Simulation summary

r2SCAN meta-GGA run on tetragonal Ti5Rh3 (P4/mmm) finished: mean interband ε2 from 800 to 2500 nm = 43
r2SCAN meta-GGA run on fluorite-type dysprosium dihydride finished: mean interband ε2 from 800 to 2500 nm = 0.00
r2SCAN meta-GGA run on tetragonal Mg2AgZn (P4/mmm) finished: mean interband ε2 from 800 to 2500 nm = 41
r2SCAN meta-GGA run on rhombohedral Mg12Ga6Al (R-3) finished: mean interband ε2 from 800 to 2500 nm = 94